DFT results

N2TaY (P3m1), P3m1 ordering, 12% unlike pairs by MACE-MPA-0 (machine-learned potential) → relative energy E_rel (reference: P63/mmc ordering) 202.3 meV/atom
AsLu2Te (P-3m1) by HSE06 hybrid DFT (remark: doubtful: it includes the strain energy of another functional's geometry) → relative energy E_rel (reference: P63/mmc ordering) 104.3 meV/atom